First-principles data

1. sigma-5 (210)[001] symmetric tilt grain boundary in fcc Ir with Ru impurity, substitutional at an Ir site 3.7 Å from the GB plane, one solute per 0.83 nm²: DFT (r2SCAN) (remark: this method missed its lab check) energy change on moving the solute from a substitutional site in bulk Ir to the segregation site 0.02 eV